DFT results

compound  symmetry  functional  result
TaZnGa2  P4/mmm  PET-OMAD-S (machine-learned potential)  G_Hill 47.54 GPa; E_Hill 126.5 GPa; elastic constant C11 161.2 GPa; elastic constant C12 111.1 GPa; elastic constant C13 98.33 GPa; elastic constant C33 182.0 GPa
Hg5SeTe4  R3m  Stillinger-Weber (force field)  G_Hill 15.06 GPa; E_Hill 40.55 GPa; elastic constant C11 66.15 GPa; elastic constant C12 34.22 GPa; elastic constant C13 31.62 GPa; elastic constant C33 68.29 GPa
PtNiCuAl3  P4mm  MACE-MPA-0 (machine-learned potential)  G_Hill 43.64 GPa; E_Hill 120.4 GPa; elastic constant C11 190.6 GPa; elastic constant C12 149.1 GPa; elastic constant C13 157.9 GPa; elastic constant C33 179.4 GPa
CsRbF2  P4/mmm  PET-MAD-S 1.6+D3(BJ) (machine-learned potential)  G_Hill 12.38 GPa; E_Hill 33.22 GPa; elastic constant C11 89.76 GPa; elastic constant C12 7.16 GPa; elastic constant C13 8.21 GPa; elastic constant C33 87.12 GPa
I8BrCl3  P1  rVV10  G_Hill 4.09 GPa; E_Hill 11.13 GPa; frequency of the highest optical mode at Γ in the computed cell 227.9 cm^-1; energy of mixing ΔE_mix (reference states: I2Br and I2Cl, both in space group C2) 0.335 meV/atom; Poisson's ratio (Hill) 0.360
Ti5NbRh2  P-4m2  PET-OMAD-S (machine-learned potential)  G_Hill 46.51 GPa; E_Hill 126.3 GPa; elastic constant C11 210.5 GPa; elastic constant C12 109.5 GPa; elastic constant C13 117.3 GPa; elastic constant C33 226.7 GPa
Cs2MgI2Cl2  I4/mmm  PET-OMAD-S (machine-learned potential)  G_Hill 5.41 GPa; E_Hill 14.54 GPa; elastic constant C11 31.34 GPa; elastic constant C12 16.63 GPa; elastic constant C13 5.81 GPa; elastic constant C33 24.37 GPa
NbAsP  C2/m  r²SCAN  G_Hill 100.7 GPa; E_Hill 245.2 GPa; Poisson's ratio (Hill) 0.218; polycrystalline longitudinal sound velocity 6.608 km s⁻¹; polycrystalline transverse sound velocity 3.969 km s⁻¹; Debye temperature from elastic wave velocities 506.2 K
CaAg5  P6/mmm  PET-OMAD-S (machine-learned potential)  G_Hill 31.15 GPa; E_Hill 82.58 GPa; elastic constant C11 115.9 GPa; elastic constant C12 54.45 GPa; elastic constant C13 56.43 GPa; elastic constant C33 148.2 GPa
MnHfF6  P-1  PET-OMat-S (machine-learned potential)  G_Hill 26.29 GPa; E_Hill 69.03 GPa; frequency of the highest optical mode at Γ in the computed cell 636.9 cm^-1; Poisson's ratio (Hill) 0.313; polycrystalline longitudinal sound velocity 4.876 km s⁻¹; polycrystalline transverse sound velocity 2.545 km s⁻¹
B2AsP  P-4m2  PET-OMAD-S (machine-learned potential)  G_Hill 118.4 GPa; E_Hill 279.1 GPa; elastic constant C11 319.2 GPa; elastic constant C12 33.52 GPa; elastic constant C13 82.48 GPa; elastic constant C33 267.7 GPa
Mg3CdZn4Se8  P3m1  PET-OMAD-S (machine-learned potential)  G_Hill 18.72 GPa; E_Hill 50.28 GPa; elastic constant C11 80.05 GPa; elastic constant C12 43.03 GPa; elastic constant C13 34.95 GPa; elastic constant C33 95.71 GPa
Hf4Ru  I4/m  PET-MAD-S 1.6 (machine-learned potential)  G_Hill 44.00 GPa; E_Hill 116.4 GPa; elastic constant C11 169.7 GPa; elastic constant C12 69.83 GPa; elastic constant C13 78.79 GPa; elastic constant C33 194.4 GPa
NiIn2  I4/mcm  PET-OMat-S (machine-learned potential)  G_Hill 21.19 GPa; E_Hill 56.56 GPa; elastic constant C11 105.3 GPa; elastic constant C12 61.22 GPa; elastic constant C13 43.49 GPa; elastic constant C33 54.11 GPa
Rb2HgSe  Fm-3m  vdW-DF  G_Hill 8.80 GPa; E_Hill 23.14 GPa; elastic constant C11 30.32 GPa; elastic constant C12 16.15 GPa; elastic constant C44 10.17 GPa
Sr2Mg4Bi3Sb  Amm2  PBEsol+D3(BJ)  G_Hill 12.58 GPa; E_Hill 34.23 GPa; frequency of the highest optical mode at Γ in the computed cell 301.2 cm^-1; energy of mixing ΔE_mix (reference states: SrMg2Bi2 and SrMg2Sb2, both in space group I4/mmm) 0.945 meV/atom; Poisson's ratio (Hill) 0.361; polycrystalline longitudinal sound velocity 3.096 km s⁻¹